Computed values

HISS run on a Si dangling bond (backed by three O) near the interface of SiO2 on Si(001) (model 4), 3.3 Å into the amorphous SiO2 from interface 1, total charge 0, reaction: Si• + H2O → Si-OH + H (remark: one path at one site in one model; the bonds that change differ from those named; a higher saddle may be missing; only one step of a longer route, starting from an intermediate; not checked against measurements) finished: transition-state energy relative to the isolated neutral dangling bond and gas-phase H2O = 0.34 eV